Computed values

tetragonal Ga2SnTe (I-42d, tetragonal), under uniaxial strain of +3% in the [100] direction
functional: r2SCAN meta-GGA
V/N: 30.3 A^3/atom

rhombohedral Mo2V2C3 (R3m, rhombohedral)
functional: PET-OMAD-S (machine-learned potential)
V/N: 10.3 A^3/atom

monoclinic Cd3Hg2Se2Te3 (Cm, monoclinic)
functional: Stillinger-Weber (force field)
V/N: 31.4 A^3/atom

rhombohedral KNaSr2Cl6 (R3, rhombohedral), -1.6% equibiaxial strain in (10-10)
functional: HSE06 hybrid DFT
V/N: 31.2 A^3/atom